Simulation summary

compound & symmetry & functional & remark & result \\
\hline
F6 Mg1 Ti1 & C2/m & GGA-PBEsol & - & formation energy from the elements -3.50 eV/atom \\
Sr3SeTe2 & Immm & optB88-vdW & - & mean atomic volume 35.3 Å3/atom \\
Cu1 Si1 Y1 & P$\bar{6}$m2 & r²SCAN & doubtful: it relaxed to a cell whose proportions differ from the given one's by over 8% & formation energy from the elements -0.72 eV/atom \\
Cu1 Se2 Y1 & C2/m & GGA-PBEsol & - & formation energy from the elements -1.24 eV/atom \\
β-Zn$_{2}$P$_{2}$O$_{7}$ & - & HISS & - & calculated band gap 7.14 eV \\
Ca2 O7 V2 & C2/m & PET-MAD-S 1.6+D3(BJ) (machine-learned potential) & - & minimum optical phonon frequency ω$_{min}$ at the Γ point (imaginary modes negative) 117.6 1/cm; mean phonon thermal conductivity κ$_{ph}$ at a temperature of 300 K 3.530 W/m·K; average κ$_{L}$ at 300 K (isotopically pure) 3.537 W/m·K \\
Al3 As1 P2 & Pmm2 & PET-OMAD-S (machine-learned potential) & - & mean atomic volume 21.2 Å3/atom \\
Al8 Mg1 & I4/mmm & HSE & - & mean atomic volume 16.9 Å3/atom \\